(101) PdTl$_2$ surface (No. 140), 6.5-Å-thick slab
functional: HSEsol+SOC
remark: doubtful: it includes the strain energy of another functional's geometry
specific surface energy: 0.67 J m-2

B2 PdIn, Pt at the Pd position ($\mathrm{Pt_{Pd}}$), site fraction 1/16
functional: r2SCAN meta-GGA
substitution energy: 0.12 eV